Computed values

PBE run on CoPtAuCu (Pmm2), (110) surface, 6.7 Å film finished: electron work function = 5.06 eV
PBE run on W2Mo (Cmmm), (010) facet, 14.3 Å thick layer finished: electron work function = 3.98 eV
optB88-vdW run on WMo2 (I4/mmm), (110) facet, 6.7 Å thick layer finished: electron work function = 5.07 eV
PBE run on ordered W0.5Mo0.5 (P4/mmm), (110) facet, 9.0 Å thick layer finished: electron work function = 4.76 eV